Relaxed structures from a DFT study of Au on Nb's site at the 1/2⟨111⟩ screw dislocation in Nb (Im-3m)

They can include metastable forms and reference structures, such as a clean host or a free molecule. Learned potentials proposed many of the starting structures, and made any amorphous part.

The defect in the dipole's cell (AuNb404), relaxed in PBEsol with the first 222 atoms held:
405
Lattice="20.0833 -20.8592 1.4861 20.0833 20.8592 -1.4861 0 0 8.5031" pbc="T T T"
Nb 20.99 17.399 -1.175
Nb 27.617 10.427 -0.593
Nb 15.645 8.146 -0.403
Nb 23.69 12.772 -0.394
Nb 19.699 5.807 -0.261
Nb 19.711 10.424 -0.332
Nb 19.703 15.042 -0.294
Nb 15.62 3.591 -0.241
Nb 6.013 5.881 -0.106
Nb 15.473 -1.025 0.122
Nb 10.142 3.651 0.221
Nb 10.147 8.156 0.206
Nb 4.822 -1.022 0.353
Nb 26.31 12.783 0.428
Nb 14.277 5.873 0.534
Nb 11.457 -8.085 0.644
Nb 11.462 -3.385 0.558
Nb 18.362 8.129 0.621
Nb 22.372 10.425 0.586
Nb 18.365 12.718 0.604
Nb 22.359 15.099 0.624
Nb 8.775 1.329 0.714
Nb 4.669 3.598 0.686
Nb 18.316 3.533 0.764
Nb 7.535 -5.726 0.917
Nb 14.212 1.311 0.86
Nb 8.76 5.883 1.038
Nb 18.024 -5.757 1.225
Nb 3.562 -3.392 1.203
Nb 7.447 -1.036 1.178
Nb 18.022 -15.104 1.255
Nb 22.016 -12.722 1.275
Nb 18.009 -10.43 1.293
Nb 14.088 -3.372 1.294
Nb 12.903 8.155 1.34
Nb 14.072 -8.076 1.438
Nb 25.001 10.426 1.438
Nb 3.401 1.272 1.47
Nb 12.898 3.611 1.486
Nb 17.011 10.423 1.508
Nb 24.991 15.132 1.475
Nb 17.003 5.857 1.586
Nb 21.045 8.102 1.573
Nb 21.047 12.747 1.558
Nb 10.149 -10.432 1.682
Nb 10.148 -5.739 1.67
Nb 10.145 -1.034 1.655
Nb 20.99 17.399 1.659
Nb 16.892 1.268 1.823
Nb 7.389 3.617 1.793
Nb 20.809 -19.681 2.008
Nb 6.207 -3.37 2.03
Nb 16.736 -3.391 2.119
Nb 12.847 -1.041 2.131
Nb 20.678 -15.047 2.173
Nb 20.67 -10.429 2.211
Nb 11.53 5.879 2.225
Nb 27.617 10.427 2.242
Nb 16.691 -12.777 2.273
Nb 24.733 -12.705 2.3
Nb 16.692 -8.084 2.259
Nb 2.158 -1.094 2.29
Nb 12.761 -5.727 2.421
Nb 6.077 1.315 2.434
Nb 15.645 8.146 2.431
Nb 23.69 12.772 2.44
Nb 12.764 -10.432 2.472
Nb 19.711 10.424 2.502
Nb 19.703 15.042 2.541
Nb 11.511 1.324 2.578
Nb 15.62 3.591 2.593
Nb 19.699 5.807 2.573
Nb 8.84 -8.084 2.707
Nb 6.013 5.881 2.729
Nb 8.831 -3.384 2.768
Nb 15.473 -1.025 2.956
Nb 10.147 8.156 3.04
Nb 19.392 -17.403 3.054
Nb 19.336 -8.107 3.14
Nb 10.142 3.651 3.055
Nb 23.371 -14.994 3.162
Nb 19.334 -12.752 3.156
Nb 15.388 -5.726 3.211
Nb 4.822 -1.022 3.187
Nb 15.38 -10.431 3.275
Nb 26.31 12.783 3.262
Nb 27.473 -12.699 3.39
Nb 11.462 -3.385 3.392
Nb 14.277 5.873 3.369
Nb 22.372 10.425 3.42
Nb 18.365 12.718 3.439
Nb 11.457 -8.085 3.478
Nb 8.775 1.329 3.548
Nb 4.669 3.598 3.52
Nb 18.362 8.129 3.456
Nb 22.359 15.099 3.459
Nb 18.316 3.533 3.599
Nb 14.212 1.311 3.694
Nb 7.535 -5.726 3.752
Nb 8.76 5.883 3.872
Nb 22.059 -17.322 4
Nb 3.562 -3.392 4.038
Nb 7.447 -1.036 4.012
Nb 18.022 -15.104 4.089
Nb 22.016 -12.722 4.109
Nb 18.009 -10.43 4.128
Nb 18.024 -5.757 4.059
Nb 14.088 -3.372 4.128
Nb 12.903 8.155 4.175
Nb 14.072 -8.076 4.272
Nb 3.401 1.272 4.305
Nb 12.898 3.611 4.321
Nb 17.011 10.423 4.342
Nb 25.001 10.426 4.272
Nb 24.991 15.132 4.309
Nb 17.003 5.857 4.421
Nb 21.044 8.102 4.407
Nb 21.047 12.747 4.392
Nb 10.149 -10.432 4.517
Nb 10.148 -5.739 4.504
Nb 10.145 -1.034 4.489
Nb 20.99 17.399 4.494
Nb 7.389 3.617 4.627
Nb 16.892 1.268 4.657
Nb 20.809 -19.681 4.843
Nb 6.207 -3.37 4.864
Nb 20.678 -15.047 5.007
Nb 20.67 -10.429 5.046
Nb 16.736 -3.391 4.953
Nb 12.847 -1.041 4.966
Nb 16.691 -12.777 5.107
Nb 24.733 -12.705 5.135
Nb 16.692 -8.084 5.093
Nb 2.158 -1.094 5.124
Nb 11.53 5.879 5.059
Nb 27.617 10.427 5.076
Nb 12.764 -10.432 5.306
Nb 12.761 -5.727 5.255
Nb 6.077 1.315 5.268
Nb 15.645 8.146 5.265
Nb 19.711 10.424 5.336
Nb 23.69 12.772 5.275
Nb 11.511 1.324 5.412
Nb 15.62 3.591 5.428
Nb 19.699 5.807 5.407
Nb 19.703 15.042 5.375
Nb 8.84 -8.084 5.541
Nb 8.831 -3.384 5.602
Nb 6.013 5.881 5.563
Nb 15.473 -1.025 5.79
Nb 19.392 -17.404 5.888
Nb 10.142 3.651 5.89
Nb 10.147 8.156 5.874
Nb 23.371 -14.994 5.996
Nb 19.334 -12.752 5.99
Nb 19.336 -8.107 5.975
Nb 15.388 -5.726 6.045
Nb 4.822 -1.022 6.022
Nb 15.38 -10.431 6.11
Nb 26.31 12.783 6.096
Nb 27.473 -12.699 6.225
Nb 11.462 -3.385 6.226
Nb 14.277 5.873 6.203
Nb 11.457 -8.085 6.313
Nb 18.362 8.129 6.29
Nb 22.372 10.425 6.254
Nb 18.365 12.718 6.273
Nb 22.359 15.099 6.293
Nb 8.775 1.329 6.382
Nb 18.316 3.533 6.433
Nb 4.669 3.598 6.355
Nb 14.212 1.311 6.529
Nb 7.535 -5.726 6.586
Nb 8.76 5.883 6.706
Nb 22.059 -17.322 6.834
Nb 7.447 -1.036 6.847
Nb 18.022 -15.104 6.923
Nb 22.016 -12.722 6.943
Nb 18.024 -5.757 6.894
Nb 3.562 -3.392 6.872
Nb 18.009 -10.43 6.962
Nb 14.088 -3.372 6.962
Nb 12.903 8.155 7.009
Nb 14.072 -8.075 7.106
Nb 3.401 1.272 7.139
Nb 25.001 10.426 7.107
Nb 24.991 15.132 7.143
Nb 12.898 3.611 7.155
Nb 21.045 8.102 7.242
Nb 17.011 10.423 7.177
Nb 21.047 12.747 7.226
Nb 10.148 -5.739 7.339
Nb 10.145 -1.034 7.324
Nb 17.003 5.857 7.255
Nb 10.149 -10.432 7.351
Nb 16.892 1.268 7.491
Nb 7.389 3.617 7.461
Nb 20.809 -19.681 7.677
Nb 6.207 -3.37 7.699
Nb 20.678 -15.047 7.841
Nb 16.736 -3.391 7.787
Nb 12.847 -1.041 7.8
Nb 16.691 -12.777 7.942
Nb 20.67 -10.429 7.88
Nb 16.692 -8.084 7.927
Nb 11.53 5.879 7.894
Nb 24.733 -12.705 7.969
Nb 2.158 -1.094 7.958
Nb 12.764 -10.432 8.14
Nb 12.761 -5.727 8.089
Nb 6.077 1.315 8.103
Nb 11.511 1.324 8.247
Nb 8.84 -8.084 8.375
Nb 8.831 -3.384 8.437
Nb 19.392 -17.403 8.723
Nb 23.371 -14.994 8.831
Nb 19.334 -12.752 8.824
Nb 19.336 -8.107 8.809
Nb 15.38 -10.431 8.944
Nb 15.388 -5.726 8.88
Nb 27.473 -12.699 9.059
Nb 22.059 -17.322 9.669
Nb 11.528 10.42 -0.651
Nb 23.687 8.084 -0.381
Nb 15.653 12.702 -0.421
Nb 34.163 3.353 -0.154
Nb 19.573 1.173 -0.07
Nb 19.569 19.678 -0.127
Nb 30.185 1.013 0.245
Nb 30.239 5.727 0.212
Nb 27.502 -3.633 0.415
Nb 36.97 -1.272 0.409
Nb 26.311 8.075 0.44
Nb 14.28 10.425 0.453
Nb 26.273 3.403 0.586
Nb 32.891 1.027 0.706
Nb 36.814 3.381 0.675
Nb 22.353 5.757 0.65
Nb 18.32 17.323 0.712
Nb 31.632 -5.905 0.841
Nb 22.251 1.084 0.853
Nb 26.202 -1.304 1.016
Nb 18.145 -1.096 1.014
Nb 32.848 5.717 0.957
Nb 22.084 -3.535 1.112
Nb 35.705 -3.593 1.19
Nb 31.58 -1.353 1.159
Nb 28.928 8.079 1.235
Nb 22.019 -8.133 1.26
Nb 28.915 3.374 1.315
Nb 12.914 12.688 1.331
Nb 14.072 -12.791 1.449
Nb 26.1 -10.429 1.43
Nb 26.107 -5.895 1.363
Nb 35.546 1.014 1.527
Nb 24.99 5.727 1.499
Nb 17.01 14.996 1.55
Nb 30.235 -8.174 1.681
Nb 30.279 -3.722 1.715
Nb 24.918 1.024 1.742
Nb 20.986 3.451 1.702
Nb 20.824 -1.187 1.939
Nb 34.373 -5.884 1.985
Nb 31.549 3.381 1.951
Nb 31.545 8.077 2.006
Nb 20.689 -5.81 2.14
Nb 24.792 -3.593 2.111
Nb 28.882 -1.354 2.12
Nb 11.53 10.417 2.183
Nb 24.737 -8.146 2.287
Nb 34.293 -1.316 2.285
Nb 27.625 5.731 2.29
Nb 38.219 1.09 2.425
Nb 15.655 12.699 2.413
Nb 28.853 -10.436 2.536
Nb 28.857 -5.901 2.505
Nb 27.539 1.038 2.543
Nb 23.688 8.084 2.451
Nb 23.633 3.395 2.588
Nb 34.167 3.357 2.679
Nb 19.571 19.677 2.707
Nb 19.571 1.173 2.763
Nb 32.991 -3.624 2.923
Nb 23.498 -1.273 2.888
Nb 19.4 -3.458 3.004
Nb 30.238 5.729 3.045
Nb 23.384 -5.851 3.13
Nb 30.211 1.013 3.075
Nb 15.389 -15.142 3.238
Nb 23.369 -10.426 3.208
Nb 27.503 -3.613 3.238
Nb 36.977 -1.272 3.243
Nb 26.311 8.078 3.275
Nb 14.283 10.42 3.288
Nb 27.482 -8.16 3.384
Nb 26.279 3.39 3.404
Nb 32.921 1.027 3.534
Nb 36.818 3.384 3.51
Nb 22.35 5.759 3.485
Nb 18.32 17.321 3.549
Nb 31.634 -5.909 3.69
Nb 22.246 1.089 3.687
Nb 26.183 -1.303 3.842
Nb 18.141 -1.096 3.848
Nb 32.849 5.718 3.796
Nb 22.08 -3.538 3.947
Nb 35.708 -3.595 4.026
Nb 31.578 -1.342 3.987
Nb 22.02 -8.13 4.096
Nb 28.928 8.076 4.069
Nb 26.109 -5.876 4.183
Nb 28.916 3.385 4.152
Nb 12.911 12.691 4.16
Nb 14.073 -12.789 4.284
Nb 26.101 -10.427 4.267
Nb 24.988 5.731 4.328
Nb 35.548 1.014 4.364
Nb 17.011 14.994 4.385
Nb 30.236 -8.174 4.513
Nb 30.24 -3.652 4.531
Nb 20.983 3.451 4.536
Nb 24.898 1.035 4.575
Nb 34.378 -5.883 4.82
Nb 20.818 -1.186 4.775
Nb 31.548 3.373 4.775
Nb 31.546 8.077 4.842
Nb 20.688 -5.807 4.974
Nb 24.783 -3.577 4.962
Nb 28.85 -1.299 4.966
Nb 11.529 10.42 5.017
Nb 24.74 -8.14 5.124
Nb 34.3 -1.319 5.108
Nb 27.622 5.728 5.125
Nb 15.652 12.701 5.247
Nb 28.859 -5.879 5.337
Nb 38.219 1.089 5.26
Nb 23.69 8.08 5.287
Nb 28.854 -10.431 5.372
Nb 27.499 1.108 5.358
Nb 23.633 3.395 5.421
Nb 34.166 3.356 5.517
Nb 19.569 19.677 5.542
Nb 19.569 1.174 5.599
Nb 23.484 -1.262 5.709
Nb 32.982 -3.62 5.761
Nb 19.397 -3.458 5.841
Nb 30.205 1.022 5.903
Nb 30.238 5.726 5.881
Nb 23.371 -10.422 6.041
Nb 23.39 -5.85 5.964
Nb 15.39 -15.142 6.072
Nb 27.512 -3.599 6.065
Nb 36.973 -1.273 6.081
Nb 26.313 8.076 6.109
Nb 14.282 10.42 6.12
Nb 27.48 -8.152 6.218
Nb 26.282 3.387 6.254
Nb 36.813 3.383 6.345
Nb 22.352 5.755 6.319
Nb 32.908 1.001 6.362
Nb 18.319 17.32 6.384
Nb 31.642 -5.922 6.508
Nb 22.242 1.087 6.527
Nb 32.847 5.714 6.631
Nb 26.173 -1.292 6.667
Nb 18.142 -1.095 6.683
Nb 22.079 -3.535 6.781
Nb 31.558 -1.361 6.817
Nb 22.021 -8.129 6.93
Nb 35.705 -3.593 6.858
Nb 28.929 8.079 6.903
Nb 26.122 -5.852 7.027
Nb 28.918 3.376 6.998
Nb 12.913 12.687 7.002
Nb 14.073 -12.791 7.118
Nb 26.101 -10.425 7.099
Nb 35.542 1.013 7.198
Nb 24.989 5.729 7.16
Nb 17.011 14.995 7.219
Nb 30.236 -8.173 7.35
Nb 30.265 -3.695 7.363
Nb 24.92 1.034 7.415
Nb 20.984 3.451 7.371
Nb 20.821 -1.188 7.615
Nb 31.54 3.355 7.621
Nb 34.377 -5.886 7.653
Nb 31.543 8.077 7.673
Nb 20.688 -5.809 7.809
Nb 24.79 -3.581 7.789
Au 28.827 -1.351 7.794
Nb 34.273 -1.315 7.942
Nb 24.737 -8.144 7.95
Nb 27.624 5.733 7.96
Nb 38.216 1.088 8.094
Nb 28.853 -10.433 8.205
Nb 28.868 -5.88 8.168
Nb 27.521 1.077 8.212
Nb 23.636 3.392 8.254
Nb 23.524 -1.272 8.547
Nb 32.984 -3.619 8.581
Nb 19.401 -3.459 8.674
Nb 23.387 -5.855 8.798
Nb 15.387 -15.145 8.906
Nb 23.369 -10.426 8.876
Nb 27.479 -8.162 9.046

The defect in the dipole's cell (AuNb404), relaxed in PBEsol with the first 222 atoms held:
405
Lattice="20.0833 -20.8592 1.4861 20.0833 20.8592 -1.4861 0 0 8.5031" pbc="T T T"
Nb 20.99 17.399 -1.175
Nb 11.526 10.426 -0.655
Nb 15.645 8.146 -0.403
Nb 15.648 12.7 -0.422
Nb 19.699 5.807 -0.261
Nb 19.711 10.424 -0.332
Nb 19.703 15.042 -0.294
Nb 15.62 3.591 -0.241
Nb 19.57 1.177 -0.067
Nb 6.013 5.881 -0.106
Nb 19.572 19.676 -0.13
Nb 15.473 -1.025 0.122
Nb 10.142 3.651 0.221
Nb 10.147 8.156 0.206
Nb 27.484 -3.616 0.392
Nb 4.822 -1.022 0.353
Nb 14.277 5.873 0.534
Nb 14.278 10.423 0.451
Nb 18.362 8.129 0.621
Nb 18.365 12.718 0.604
Nb 22.359 15.099 0.624
Nb 8.775 1.329 0.714
Nb 4.669 3.598 0.686
Nb 18.322 17.317 0.713
Nb 31.622 -5.887 0.841
Nb 18.316 3.533 0.764
Nb 22.243 1.089 0.862
Nb 14.212 1.311 0.86
Nb 18.139 -1.093 1.017
Nb 8.76 5.883 1.038
Nb 22.065 -3.538 1.114
Nb 35.714 -3.602 1.193
Nb 3.562 -3.392 1.203
Nb 7.447 -1.036 1.178
Nb 22.019 -8.134 1.258
Nb 26.105 -5.878 1.344
Nb 12.903 8.155 1.34
Nb 12.908 12.694 1.323
Nb 26.103 -10.428 1.428
Nb 3.401 1.272 1.47
Nb 12.898 3.611 1.486
Nb 17.011 10.423 1.508
Nb 17.003 5.857 1.586
Nb 21.047 12.747 1.558
Nb 17.01 14.989 1.551
Nb 30.235 -8.16 1.673
Nb 30.24 -3.655 1.658
Nb 10.145 -1.034 1.655
Nb 20.987 3.453 1.705
Nb 20.99 17.399 1.659
Nb 16.892 1.268 1.823
Nb 7.389 3.617 1.793
Nb 20.811 -1.182 1.946
Nb 20.809 -19.681 2.008
Nb 34.369 -5.885 1.985
Nb 20.682 -5.812 2.14
Nb 24.762 -3.595 2.12
Nb 12.847 -1.041 2.131
Nb 11.53 5.879 2.225
Nb 11.526 10.426 2.18
Nb 24.733 -12.705 2.3
Nb 24.736 -8.151 2.282
Nb 2.158 -1.094 2.29
Nb 6.077 1.315 2.434
Nb 15.645 8.146 2.431
Nb 15.648 12.7 2.413
Nb 28.855 -10.43 2.534
Nb 28.852 -5.884 2.488
Nb 19.711 10.424 2.502
Nb 19.703 15.042 2.541
Nb 11.511 1.324 2.578
Nb 15.62 3.591 2.593
Nb 19.699 5.807 2.573
Nb 6.013 5.881 2.729
Nb 19.572 19.676 2.705
Nb 19.57 1.177 2.767
Nb 32.993 -3.622 2.92
Nb 23.49 -1.273 2.89
Nb 19.394 -3.457 3.008
Nb 15.473 -1.025 2.956
Nb 10.147 8.156 3.04
Nb 23.378 -5.862 3.127
Nb 10.142 3.651 3.055
Nb 23.371 -14.994 3.162
Nb 23.37 -10.428 3.205
Nb 27.484 -3.616 3.227
Nb 4.822 -1.022 3.187
Nb 14.278 10.423 3.285
Nb 27.473 -12.699 3.39
Nb 27.478 -8.159 3.373
Nb 14.277 5.873 3.369
Nb 18.365 12.718 3.439
Nb 8.775 1.329 3.548
Nb 4.669 3.598 3.52
Nb 18.362 8.129 3.456
Nb 22.359 15.099 3.459
Nb 18.322 17.317 3.547
Nb 18.316 3.533 3.599
Nb 31.622 -5.887 3.676
Nb 22.243 1.089 3.696
Nb 14.212 1.311 3.694
Nb 22.065 -3.538 3.949
Nb 18.139 -1.093 3.851
Nb 8.76 5.883 3.872
Nb 22.059 -17.322 4
Nb 35.714 -3.602 4.027
Nb 3.562 -3.392 4.038
Nb 7.447 -1.036 4.012
Nb 22.019 -8.134 4.092
Nb 26.105 -5.878 4.179
Nb 12.903 8.155 4.175
Nb 12.908 12.694 4.157
Nb 26.103 -10.428 4.262
Nb 3.401 1.272 4.305
Nb 12.898 3.611 4.321
Nb 17.011 10.423 4.342
Nb 17.003 5.857 4.421
Nb 21.047 12.747 4.392
Nb 17.01 14.989 4.386
Nb 30.235 -8.16 4.508
Nb 30.24 -3.655 4.492
Nb 10.145 -1.034 4.489
Nb 20.987 3.453 4.539
Nb 20.99 17.399 4.494
Nb 7.389 3.617 4.627
Nb 16.892 1.268 4.657
Nb 20.809 -19.681 4.843
Nb 34.369 -5.885 4.819
Nb 20.811 -1.182 4.78
Nb 20.682 -5.812 4.975
Nb 24.762 -3.596 4.954
Nb 12.847 -1.041 4.966
Nb 11.526 10.426 5.014
Nb 24.733 -12.705 5.135
Nb 24.736 -8.151 5.116
Nb 2.158 -1.094 5.124
Nb 11.53 5.879 5.059
Nb 15.648 12.7 5.247
Nb 28.852 -5.884 5.322
Nb 6.077 1.315 5.268
Nb 15.645 8.146 5.265
Nb 19.711 10.424 5.336
Nb 28.855 -10.43 5.368
Nb 11.511 1.324 5.412
Nb 15.62 3.591 5.428
Nb 19.699 5.807 5.407
Nb 19.703 15.042 5.375
Nb 19.572 19.676 5.539
Nb 19.57 1.177 5.602
Nb 6.013 5.881 5.563
Nb 23.49 -1.273 5.725
Nb 32.993 -3.622 5.755
Nb 19.394 -3.457 5.843
Nb 15.473 -1.025 5.79
Nb 10.142 3.651 5.89
Nb 10.147 8.156 5.874
Nb 23.371 -14.994 5.996
Nb 23.37 -10.427 6.039
Nb 23.378 -5.862 5.961
Nb 4.822 -1.022 6.022
Nb 27.484 -3.616 6.061
Nb 14.278 10.423 6.12
Nb 27.473 -12.699 6.225
Nb 27.478 -8.159 6.207
Nb 14.277 5.873 6.203
Nb 18.362 8.129 6.29
Nb 18.365 12.718 6.273
Nb 22.359 15.099 6.293
Nb 8.775 1.329 6.382
Nb 18.316 3.533 6.433
Nb 4.669 3.598 6.355
Nb 18.322 17.317 6.382
Nb 31.622 -5.887 6.51
Nb 22.243 1.089 6.53
Nb 14.212 1.311 6.529
Nb 18.139 -1.093 6.686
Nb 8.76 5.883 6.706
Nb 22.059 -17.322 6.834
Nb 22.065 -3.538 6.783
Nb 7.447 -1.036 6.847
Nb 22.019 -8.134 6.926
Nb 35.714 -3.602 6.861
Nb 3.562 -3.392 6.872
Nb 26.105 -5.878 7.013
Nb 12.903 8.155 7.009
Nb 12.908 12.694 6.991
Nb 26.103 -10.428 7.097
Nb 3.401 1.272 7.139
Nb 12.898 3.611 7.155
Nb 17.011 10.423 7.177
Nb 21.047 12.747 7.226
Nb 17.01 14.989 7.22
Nb 30.235 -8.16 7.342
Nb 30.24 -3.655 7.327
Nb 10.145 -1.034 7.324
Nb 17.003 5.857 7.255
Nb 20.987 3.453 7.373
Nb 16.892 1.268 7.491
Nb 7.389 3.617 7.461
Nb 20.811 -1.182 7.614
Nb 20.809 -19.681 7.677
Nb 34.369 -5.885 7.653
Nb 20.682 -5.812 7.809
Nb 24.762 -3.595 7.789
Nb 12.847 -1.041 7.8
Nb 11.53 5.879 7.894
Nb 24.733 -12.705 7.969
Nb 24.736 -8.151 7.951
Nb 2.158 -1.094 7.958
Nb 6.077 1.315 8.103
Nb 28.855 -10.43 8.202
Nb 28.852 -5.884 8.157
Nb 11.511 1.324 8.247
Nb 32.993 -3.622 8.589
Nb 23.49 -1.273 8.559
Nb 19.394 -3.457 8.677
Nb 23.371 -14.994 8.831
Nb 23.378 -5.862 8.795
Nb 23.37 -10.427 8.874
Nb 27.478 -8.159 9.042
Nb 27.473 -12.699 9.059
Nb 22.059 -17.322 9.669
Nb 27.615 10.42 -0.61
Nb 23.676 8.081 -0.381
Nb 23.69 12.775 -0.4
Nb 34.169 3.389 -0.141
Nb 30.239 1.042 0.225
Nb 30.215 5.728 0.21
Nb 36.978 -1.275 0.409
Nb 26.309 8.073 0.419
Nb 26.311 12.78 0.417
Nb 11.458 -8.11 0.644
Nb 11.462 -3.392 0.558
Nb 26.293 3.371 0.574
Nb 22.354 5.75 0.65
Nb 22.369 10.429 0.581
Nb 32.932 1.046 0.704
Nb 36.82 3.389 0.685
Nb 7.541 -5.732 0.908
Nb 26.171 -1.314 1.017
Nb 32.845 5.755 0.956
Nb 18.022 -5.758 1.227
Nb 31.607 -1.327 1.167
Nb 28.917 8.081 1.209
Nb 18.033 -15.107 1.264
Nb 22.021 -12.723 1.278
Nb 18.02 -10.426 1.303
Nb 14.085 -3.375 1.294
Nb 28.911 3.377 1.323
Nb 14.064 -8.099 1.445
Nb 24.998 10.429 1.426
Nb 14.15 -12.785 1.489
Nb 35.554 1.024 1.531
Nb 24.989 5.721 1.489
Nb 24.994 15.132 1.471
Nb 21.044 8.103 1.571
Nb 10.132 -10.429 1.683
Nb 10.15 -5.751 1.669
Nb 24.911 1.021 1.752
Nb 31.552 3.411 1.938
Nb 6.209 -3.372 2.03
Nb 31.54 8.08 2.014
Nb 16.735 -3.393 2.119
Nb 28.876 -1.327 2.133
Nb 20.684 -15.05 2.176
Nb 20.676 -10.426 2.215
Nb 27.621 10.416 2.221
Nb 16.735 -12.776 2.299
Nb 16.692 -8.087 2.267
Nb 34.301 -1.316 2.28
Nb 27.622 5.735 2.271
Nb 12.76 -5.74 2.421
Nb 38.221 1.088 2.426
Nb 23.685 8.081 2.444
Nb 23.692 12.776 2.434
Nb 12.763 -10.465 2.465
Nb 27.54 1.039 2.571
Nb 23.646 3.384 2.587
Nb 8.832 -8.079 2.707
Nb 34.176 3.371 2.696
Nb 8.833 -3.386 2.767
Nb 30.235 5.752 3.044
Nb 19.391 -17.406 3.06
Nb 19.336 -8.105 3.147
Nb 30.24 1.044 3.06
Nb 19.341 -12.752 3.163
Nb 15.385 -5.732 3.215
Nb 36.978 -1.276 3.243
Nb 15.388 -15.129 3.251
Nb 15.378 -10.437 3.288
Nb 26.284 8.072 3.263
Nb 26.315 12.776 3.256
Nb 11.461 -3.392 3.393
Nb 26.298 3.375 3.411
Nb 22.368 10.428 3.413
Nb 11.457 -8.115 3.469
Nb 32.929 1.048 3.539
Nb 36.816 3.394 3.517
Nb 22.353 5.752 3.481
Nb 7.539 -5.731 3.747
Nb 32.846 5.74 3.794
Nb 26.172 -1.315 3.851
Nb 31.606 -1.326 4.002
Nb 28.927 8.081 4.048
Nb 18.03 -15.11 4.103
Nb 22.021 -12.723 4.111
Nb 18.018 -10.424 4.142
Nb 18.022 -5.756 4.062
Nb 14.086 -3.375 4.127
Nb 28.92 3.387 4.141
Nb 14.07 -12.787 4.305
Nb 14.074 -8.078 4.285
Nb 24.982 5.715 4.321
Nb 24.993 10.433 4.257
Nb 24.995 15.132 4.307
Nb 35.555 1.022 4.366
Nb 21.039 8.103 4.405
Nb 10.151 -10.45 4.517
Nb 10.152 -5.751 4.503
Nb 24.912 1.021 4.587
Nb 31.55 3.411 4.788
Nb 31.542 8.079 4.831
Nb 6.208 -3.37 4.864
Nb 20.682 -15.049 5.012
Nb 16.736 -3.391 4.954
Nb 28.874 -1.325 4.967
Nb 16.716 -12.776 5.12
Nb 20.675 -10.427 5.051
Nb 16.689 -8.091 5.098
Nb 34.3 -1.317 5.114
Nb 27.621 5.731 5.113
Nb 27.62 10.42 5.062
Nb 12.766 -10.45 5.303
Nb 12.756 -5.739 5.256
Nb 38.221 1.088 5.261
Nb 23.682 8.081 5.28
Nb 23.691 12.774 5.268
Nb 27.54 1.044 5.407
Nb 23.645 3.386 5.421
Nb 8.839 -8.087 5.527
Nb 34.185 3.363 5.516
Nb 8.833 -3.387 5.603
Nb 19.39 -17.408 5.894
Nb 30.236 1.043 5.893
Nb 30.235 5.77 5.884
Nb 19.337 -12.752 6
Nb 19.335 -8.104 5.98
Nb 15.389 -15.123 6.095
Nb 15.378 -10.443 6.13
Nb 15.385 -5.729 6.051
Nb 36.977 -1.275 6.077
Nb 26.267 8.071 6.085
Nb 26.311 12.78 6.087
Nb 11.462 -3.392 6.226
Nb 26.295 3.371 6.244
Nb 11.458 -8.115 6.321
Nb 22.352 5.751 6.318
Nb 22.367 10.428 6.25
Nb 32.931 1.043 6.373
Nb 36.821 3.389 6.354
Nb 7.54 -5.732 6.583
Nb 32.867 5.715 6.629
Nb 26.172 -1.314 6.685
Nb 31.605 -1.327 6.835
Nb 18.027 -15.105 6.935
Nb 22.016 -12.723 6.944
Nb 18.022 -5.757 6.897
Nb 28.85 8.082 6.868
Nb 18.013 -10.428 6.973
Nb 14.086 -3.374 6.963
Nb 28.928 3.406 6.977
Nb 14.076 -12.786 7.148
Nb 14.083 -8.069 7.104
Nb 24.991 10.43 7.095
Nb 24.994 15.132 7.141
Nb 35.555 1.022 7.204
Nb 24.98 5.719 7.16
Nb 21.04 8.103 7.238
Nb 10.149 -5.752 7.338
Nb 10.152 -10.466 7.354
Nb 24.911 1.021 7.422
Nb 31.551 3.403 7.614
Nb 6.21 -3.372 7.698
Au 31.548 8.075 7.673
Nb 20.682 -15.05 7.844
Nb 16.735 -3.392 7.787
Nb 28.874 -1.326 7.802
Nb 20.674 -10.426 7.883
Nb 16.692 -8.087 7.937
Nb 34.301 -1.317 7.949
Nb 27.618 5.73 7.945
Nb 16.691 -12.777 7.963
Nb 12.785 -10.424 8.137
Nb 12.759 -5.739 8.091
Nb 38.221 1.088 8.095
Nb 27.541 1.043 8.236
Nb 23.645 3.386 8.257
Nb 8.85 -8.109 8.367
Nb 8.835 -3.387 8.436
Nb 19.392 -17.406 8.728
Nb 19.346 -12.752 8.824
Nb 19.337 -8.106 8.814
Nb 15.394 -15.129 8.925
Nb 15.385 -5.731 8.889
Nb 15.383 -10.437 8.96
